First-principles data

According to r²SCAN+rVV10, Ge(100)-(2×1):H (one H per dimer atom) with 3.1 O per nm² adsorbed (1.28 nm^2 surface supercell) (remark: a rebuilt layer, which a real surface needn't reach) has a ⟨q_Bader⟩ of added O with 1 Ge and 1 H neighbours of -1.21 e, a mean O-H bond length for added O bonded to 1 Ge and 1 H of 0.966 angstrom and a mean oxygen–germanium bond length for newly added oxygen bonded to 1 germanium and 1 hydrogen of 1.792 angstrom.